Computed values

Crystal	Symmetry	Method	D(EF) [per eV per atom]
Ca2AuGe	No. 11	r²SCAN	0.46
Sr4ZnFe3O12	No. 229	r2SCAN+U	0.28
La4Bi2SbN2	No. 12	r2SCAN+rVV10	0.14
Zn2In	Fd-3m	r²SCAN	0.34
SrMg3Pd2	No. 191	r²SCAN	0.40
Y2MnIr3	No. 194	r²SCAN	0.65
Sc5Mg4Au	No. 123	r²SCAN	0.76
Pt2RhSe6	No. 12	r2SCAN+rVV10	0.20